amorphous oxide with a metal composition of In:Ga:Zn = 4:1:1, O atom (neighbours In at 2.15 Å (which has 6 O), In at 2.18 Å (6 O), Zn at 2.20 Å (5 O), In at 2.24 Å (6 O)), melt-quench model no. 6, without defects, 1 eV smearing, energy calibration from the experimental ZnO peak position by r2SCAN with a full core hole (remark: not checked against measurements; a learned potential made the glass) -> σ_peak (O K-edge absorption, 1st of 2 peaks) 1.41 Mb, cross section at the 2nd of 2 maxima in the O K-edge NEXAFS 0.83 Mb
a-Ga-Zn-O (cation ratio Ga:Zn = 2:1), O atom (neighbours Ga at 1.82 Å (which has 4 O), Ga at 1.88 Å (4 O), Zn at 1.99 Å (4 O)), melt-quench model no. 6, without defects, 1 eV smearing, energy calibration from the experimental ZnO peak position by r2SCAN with half a core hole (remark: not checked against measurements; a learned potential made the glass) -> σ_peak (O K-edge absorption, 1st of 3 peaks) 1.25 Mb, cross section at the 2nd of 3 maxima in the O K-edge NEXAFS 0.85 Mb, O K-edge XANES intensity at the top of peak 3 of 3 (as a cross section) 0.77 Mb
a-In-Ga-O (cation ratio In:Ga = 1:1), O atom (neighbours Ga at 1.89 Å (which has 5 O), In at 2.16 Å (6 O), In at 2.20 Å (6 O), In at 2.37 Å (5 O)), melt-quench model no. 8, without defects, 1 eV smearing, energy calibration from the experimental ZnO peak position by r2SCAN with half a core hole (remark: not checked against measurements; a learned potential made the glass) -> σ_peak (O K-edge absorption, 1st of 2 peaks) 1.15 Mb, cross section at the 2nd of 2 maxima in the O K-edge NEXAFS 1.00 Mb
a-In-Ga-O (cation ratio In:Ga = 3:1), O atom (neighbours Ga at 1.88 Å (which has 4 O), Ga at 2.15 Å (6 O), In at 2.18 Å (6 O), In at 2.38 Å (6 O)), melt-quench model no. 5, without defects, 1 eV smearing, energy calibration from the experimental ZnO peak position by r2SCAN with a full core hole (remark: not checked against measurements; a learned potential made the glass) -> σ_peak (O K-edge absorption, 1st of 3 peaks) 1.13 Mb, cross section at the 2nd of 3 maxima in the O K-edge NEXAFS 0.84 Mb, O K-edge XANES intensity at the top of peak 3 of 3 (as a cross section) 0.65 Mb
amorphous In-Ga-Zn oxide (In:Ga:Zn = 1:1:2), O atom (neighbours Zn at 1.87 Å (which has 4 O), Zn at 1.90 Å (4 O), In at 2.09 Å (5 O)), defect-free, quenched sample 8, 1 eV broadening, energy scale calibrated to ZnO's measured peak by r2SCAN with a full core hole (remark: not checked against measurements; a learned potential made the glass) -> σ_peak (O K-edge absorption, 1st of 5 peaks) 0.95 Mb, cross section at the 2nd of 5 maxima in the O K-edge NEXAFS 0.84 Mb, O K-edge XANES intensity at the top of peak 3 of 5 (as a cross section) 0.80 Mb, σ_abs at the 4th of 5 O K-edge maxima 0.42 Mb, σ_abs at the 5th of 5 O K-edge maxima 0.36 Mb
amorphous InGaZnO4 of low density (5.24 g/cm³), O atom (neighbours Ga at 1.87 Å (which has 4 O), Ga at 1.88 Å (4 O), In at 2.20 Å (5 O)), defect-free, quenched sample 8, 1 eV broadening, energy scale calibrated to ZnO's measured peak by r2SCAN with a full core hole (remark: not checked against measurements; a learned potential made the glass) -> σ_peak (O K-edge absorption, 1st of 3 peaks) 1.12 Mb, cross section at the 2nd of 3 maxima in the O K-edge NEXAFS 0.80 Mb, O K-edge XANES intensity at the top of peak 3 of 3 (as a cross section) 0.40 Mb
amorphous oxide with a metal composition of In:Ga:Zn = 1:2:1, O atom (of a hydroxyl; neighbours Ga at 1.88 Å (which has 4 O), In at 2.21 Å (6 O); H at 1.000 Å; 1.0 Å from the defect) at interstitial H (charge +1; as a hydroxyl; nearest metals Ga at 2.3 Å, In at 2.6 Å, Ga at 2.8 Å, Ga at 2.8 Å and Ga at 2.9 Å), convolved with a 1 eV broadening function, energies calibrated on the observed peak of ZnO by LAK with a full core hole on r2SCAN geometries (remark: not checked against measurements; a learned potential made the glass) -> σ_peak (O K-edge absorption, 1st of 3 peaks) 0.91 Mb, cross section at the 2nd of 3 maxima in the O K-edge NEXAFS 1.26 Mb, O K-edge XANES intensity at the top of peak 3 of 3 (as a cross section) 1.31 Mb
amorphous In-Ga-Zn oxide (In:Ga:Zn = 1:4:1), O atom (neighbours Ga at 1.81 Å (which has 4 O), Ga at 1.85 Å (4 O), Zn at 1.99 Å (5 O)), defect-free, quenched sample 1, 1 eV broadening, energy scale calibrated to ZnO's measured peak by LAK with a full core hole on r2SCAN geometries (remark: not checked against measurements; a learned potential made the glass) -> σ_peak (O K-edge absorption, 1st of 3 peaks) 1.02 Mb, cross section at the 2nd of 3 maxima in the O K-edge NEXAFS 1.10 Mb, O K-edge XANES intensity at the top of peak 3 of 3 (as a cross section) 0.51 Mb